Simulation summary

r2SCAN on r2SCAN+rVV10 geometries gives a-InGaZnO₄ with OH coverage of 6.9 nm⁻² (remark: one small patch, and a learned potential made the glass; the surface is metastable, as it has a lower form) an electronic relative permittivity at the centre of a thin slab, normal to its plane of 4.0.
transition-state theory on HSE06-D3(BJ)//r2SCAN+rVV10 with a CCSD(T) cluster correction gives the reaction O-SiHCl2* + NH2 → O-SiCl2* + NH3 (hydrogen abstraction by a radical; following O-H* + SiHCl3 → O-SiHCl2* + HCl; the grafted Si is bonded to one O of the surface) on α-cristobalite SiO₂(101) surface with 4.9 single silanol groups/nm² (1.63 nm² cell) (remark: not checked against measurements; depends by tenths of an eV on whether the radical is hydrogen-bonded; depends on whether the radical takes a hydrogen bond) a log_10 r for barrier crossing from the gas phase (r in s⁻¹ per unoccupied site, p = 1 Torr, T = 100 °C) of 0.1, a log_10 r for barrier crossing from the gas phase (r in s⁻¹ per unoccupied site, p = 1 Torr, T = 200 °C) of 0.9, a log_10 r for barrier crossing from the gas phase (r in s⁻¹ per unoccupied site, p = 1 Torr, T = 300 °C) of 1.5 and a log_10 r for barrier crossing from the gas phase (r in s⁻¹ per unoccupied site, p = 1 Torr, T = 400 °C) of 1.9.